When one Ni adatom on strained Cu(100) (εxx = εyy = +1.5%) is calculated with transition-state theory on PBEsol with r2SCAN+rVV10's prefactor (remark: not checked against measurements), the surface-diffusion hop rate per path, lowest-barrier direction, 25 °C is 0.0018 s⁻¹, the surface-diffusion hop rate per path, lowest-barrier direction, 100 °C is 2.1 s⁻¹, the surface-diffusion hop rate per path, lowest-barrier direction, 250 °C is 6700 s⁻¹ and the surface-diffusion hop rate per path, lowest-barrier direction, 400 °C is 590000 s⁻¹.

We ran harmonic transition-state theory on optB88-vdW//rev-vdW-DF2 on the reaction SiH2Cl2* → SiHCl2* + H* on Si-terminated Mo3Si(110) precovered with 3.0 CO per nm² (1.35 nm² cell) (remark: the same calculation in rev-vdW-DF2 missed its lab check on clean surfaces' barriers; an adsorbed state may be short-lived; it may split as it lands) and found that its log10 k_fwd (s⁻¹) at 200 °C is 11.7, its log10 k_fwd (s⁻¹) at 300 °C is 12.0 and its log10 k_fwd (s⁻¹) at 400 °C is 12.2.

When an O atom (bonded to 2 Ga and 2 Zn; 2.65 Å from the defect) at an O vacancy (charge +2; the missing O was bonded to 1 Ga and 3 Zn; nearest metals Zn at 2.3 Å, Zn at 2.4 Å, Zn at 2.7 Å, Ga at 3.0 Å and Ga at 3.5 Å) in amorphous Ga-Zn oxide (Ga:Zn = 1:2) is calculated with r2SCAN (remark: such values missed their lab check; a learned potential made the glass), the ¹⁷O quadrupolar coupling constant C_Q is -2.41 MHz and the electric-field-gradient (EFG) asymmetry η is 0.58.

We ran LAK on r2SCAN geometries on a Zn atom (bonded to 4 O at 1.94 to 1.98 Å) in a-In-Zn-O (cation ratio In:Zn = 1:5) (defect-free, quenched sample 6) (remark: such values missed their lab check; a learned potential made the glass) and found that its electric quadrupole interaction constant C_Q(⁶⁷Zn) is 9.3 MHz.

When an F atom (in F4W; bonded to W, and to Hf of the surface; F-W 2.02 Å, F-surface Hf 2.17 Å) of the adsorbed product of the step WF5* → WF4* + F* (earlier: WF6 dissociates at its bond to F) on pristine monoclinic HfO2(-111) (coverage 0.76 per nm²) is calculated with r2SCAN on r2SCAN+rVV10 geometries (remark: the product may have lower forms), the Q_Bader of F (ground state) is -0.71 e, the atoms-in-molecules (AIM) charge on F with the core vacancy present and its charge counted is 0.00 e and the ΔN_Bader of the adsorbate (core-hole state minus ground state, overestimates charge transfer) is 0.29.

We ran r2SCAN+rVV10 on a Cl atom (bonded to Al) of intact adsorbed AlMe2Cl on amorphous SiO2 with 4.1 F atoms/nm² (coverage 0.69 per nm²) (remark: one small patch, and a learned potential made the glass; the surface is metastable, as it has a lower form; at best metastable, as a reacted form is lower) and found that its bonded Cl–Al distance is 2.15 Å and its Δz above the uppermost heavy atom of the adsorbate-free surface is -0.4 Å.

When near-interface V_O, amorphous Al2O3 on 1L MoS2 (1.5 Å into the amorphous Al2O3 from interface 1, at a site bonded to 3 Al) is calculated with TASK (remark: one site in one model; shallow levels aren't counted; includes a wider rearrangement of the stack; a lower structure may be missing), the energetically favored charge state across the whole bandgap of monolayer (ML) MoS2 is 2 e.

We ran harmonic transition-state theory on rev-vdW-DF2 on dissociation of adsorbed SiHCl3 into SiHCl2* and Cl* on Si-terminated NiSi2(111) bearing 5.2 CH2CHCH2 per nm² (1.15 nm² cell) (remark: this method missed its lab check on clean surfaces' barriers; the surface itself rearranges; the layer has a lower arrangement that the search missed; the search may have missed a lower arrangement of the layer; the barrier may be too low, as DFT didn't follow the whole path) and found that its log10 k_fwd (s⁻¹) at 200 °C is -9.6, its log10 k_fwd (s⁻¹) at 300 °C is -5.8, its log10 k_fwd (s⁻¹) at 400 °C is -3.0 and its lg(k_rev/s⁻¹) at 300 °C, site-normalised, unit coverages is -3.3.

When randomly distributed substitutional W on Ni sites in orthorhombic nickel monosilicide in Pnma (12.0 per 100 lattice sites, or 24% of the Ni sites) is calculated with PBEsol (remark: a cell changed shape, which a film might not allow), the typical W–W NN distance is 2.68 Å, the typical shortest W–Ni distance for each W atom is 2.73 Å, the typical shortest W–Si distance for each W atom is 2.44 Å, the typical Ni–Ni NN distance is 2.69 Å, the typical shortest Ni–Si distance for each Ni atom is 2.29 Å and the typical Si–Si NN distance is 2.58 Å.

When the surface reaction N2O_ads → NO_ads + N_ads on Mo(110) with 1.8 × 10¹⁴ cm⁻² of preadsorbed CH2CHCHCH2 (1.12 nm² cell) is calculated with harmonic transition-state theory on RPBE//rev-vdW-DF2 (remark: the layer has a lower arrangement that the search missed; the layer rearranges into a higher form than its reference, and a lower one may exist), the log10 of the reactive sticking coefficient at 300 °C, neglecting site blocking by the layer is 0.0.

When the etch step Br2(g) → Br (on a further Ge) + Br (on the site's own Ge), with the surface's Ge-Ge and Ge-Ge (the named bond) parted, and Ge-H formed (the first reaction of Br2 near the Ge-Ge back bond of (*Ge)3GeH) on Ge(111), with one H on each top Ge atom (1.25 nm² cell) is calculated with r2SCAN+rVV10, the ΔZPE‡ (relative to the adsorbed state) is -0.04 eV, the zero-point vibrational energy (ZPVE) contribution to the transition state energy relative to isolated reactants is -0.04 eV, the zero-point vibrational energy (ZPVE) correction to the pre-reaction adsorption energy is -0.01 eV and the ZPE correction to ΔE_rxn (product relative to separated reactants) is -0.01 eV.

We ran PBEsol on rescaled r2SCAN geometries on a single C atom inserted into amorphous Ru80P20 (mean over cells, without zero-point energy) (remark: not checked against measurements; for H in metallic glasses such barriers are mostly above the measured ones; a learned potential made the glass) and found that its permeation activation energy E_perm per atom, with bulk diamond as carbon reference is 1.88 eV and its activation energy for diffusion is 1.47 eV.

We ran PBEsol on HSE06 geometries on the Mg_Ga–Mg_Ga pair in α-gallium nitride (charge -1, spin 1/2, about Cs symmetry) and found that its combined contribution of all gallium atoms to the net spin magnetisation is 0.00 electrons, its combined contribution of all magnesium atoms to the net spin magnetisation is 0.02 electrons and its combined contribution of all nitrogen atoms to the net spin magnetisation is 0.98 electrons.

We ran r2SCAN+rVV10 on a 6-layer stack of WSe2 in AbA CaC AbA CaC AbA BcB stacking (sites lettered from the bottom, anions in capitals) (remark: not checked against measurements) and found that its Ev(Γ) vs. top-surface vacuum level is -5.119 eV, its proportion of the valence-band-edge state localised in layer 1 from the bottom is 2 %, its proportion of the valence-band-edge state localised in layer 2 from the bottom is 13 %, its proportion of the valence-band-edge state localised in layer 3 from the bottom is 27 %, its proportion of the valence-band-edge state localised in layer 4 from the bottom is 28 % and its proportion of the valence-band-edge state localised in layer 5 from the bottom is 23 %.

We ran transition-state theory with Eckart tunneling on PW6B95-D3(BJ)//ωB97X-D3(BJ) on the CpMo(CO)2(allyl) + AlH(CH3)2 → CpMo(CO)2H + Al(CH2CHCH2)(CH3)2 exchange in the gas phase (remark: not checked against measurements) and found that its log₁₀ of the rate coefficient in cm³ molecule⁻¹ s⁻¹ at 100 °C in the high-pressure limit is -26.1, its log₁₀ of the rate coefficient in cm³ molecule⁻¹ s⁻¹ at 200 °C in the high-pressure limit is -22.7, its log₁₀ of the rate coefficient in cm³ molecule⁻¹ s⁻¹ at 300 °C in the high-pressure limit is -21.3 and its log₁₀ of the rate coefficient in cm³ molecule⁻¹ s⁻¹ at 400 °C in the high-pressure limit is -20.4.

When the recoil ejection of ZnCl from the surface of initially clean a-InGaZnO4 carrying 6.0 HCl per square nanometre (kick along the outward normal to the group ZnCl as a whole, which has 1 Zn-O and 2 Zn-Cl bonds to the surface and whose Zn lies 1.76 Å below the highest atom, 1.16 nm² cell at 0 K, one trajectory after a recoil of 4.814 eV) is calculated with r2SCAN molecular dynamics (remark: may be off, as the trajectory didn't conserve energy well; a learned potential made the glass), the ΔE_pot at 17.8 fs is 0.51 eV, the ΔE_pot at 35.8 fs is 1.08 eV, the ΔE_pot at 55.3 fs is 1.57 eV, the ΔE_pot at 79.3 fs is 2.01 eV, the ΔE_pot at 106.3 fs is 2.31 eV and the ΔE_pot at 139.3 fs is 2.42 eV.